We ran r2SCAN+rVV10 on hafnium chromium nitride (Hf₂CrN₃) in Immm and found that its density of states within about 0.2 eV of the Fermi level is 0.243 states/eV per atom, its spin polarisation near the Fermi level is -10.79 % and its largest spin moment on one atom is 2.679 μB.
We ran mBEEF on LaPtAsO in P4/nmm and found that its density of states within about 0.2 eV of the Fermi level is 0.338 states/eV per atom.
We ran r2SCAN on scandium ruthenium carbide (ScRu₃C) in Pm3̄m and found that its density of states within about 0.2 eV of the Fermi level is 0.578 states/eV per atom, its Drude plasma energy (mean over directions) is 4.370 eV and its resistivity times mean free path, ρλ (mean over directions) is 13.09 10⁻¹⁶ Ω m².
When Au3Cu in Pm-3m is calculated with PBEsol (remark: doubtful), the density of states within about 0.2 eV of the Fermi level is 0.319 states/eV per atom.
When copper vanadium oxide (CuVO₃) in Cmcm is calculated with PBEsol+SOC, the density of states within about 0.2 eV of the Fermi level is 0.287 states/eV per atom.
We ran r2SCAN on zinc tin telluride (ZnSnTe₂) in R3̄m and found that its density of states within about 0.2 eV of the Fermi level is 0.167 states/eV per atom.
When Nb₅WSn₂ intermetallic in P4̄m2 is calculated with TM, the density of states within about 0.2 eV of the Fermi level is 1.050 states/eV per atom.
We ran LDA on ordered Sn₀.₄Si₀.₂Ge₀.₄ in R3m (under 2 GPa) and found that its density of states within about 0.2 eV of the Fermi level is 0.094 states/eV per atom.
We ran PBEsol on BaSrCu2As2 in P-3m1 and found that its density of states within about 0.2 eV of the Fermi level is 0.160 states/eV per atom, its shear modulus (Hill average) is 40.46 GPa, its Young's modulus (Hill average) is 99.79 GPa, its elastic constant C11 is 134.0 GPa, its elastic constant C12 is 34.11 GPa and its elastic constant C13 is 37.45 GPa.
When yttrium nitride (YN₂) in C2/c (lattice parameters set to LaN₂ values) is calculated with HSE06, the density of states within about 0.2 eV of the Fermi level is 0.320 states/eV per atom.
We ran HISS on CaCu₂Au₃ intermetallic in P6/mmm (lattice parameters set to CaCu₂Zn₃ values) and found that its density of states within about 0.2 eV of the Fermi level is 0.230 states/eV per atom.
When vanadium germanide (V₅Ge) in Cmmm (under 15 GPa) is calculated with HSE06, the density of states within about 0.2 eV of the Fermi level is 0.492 states/eV per atom.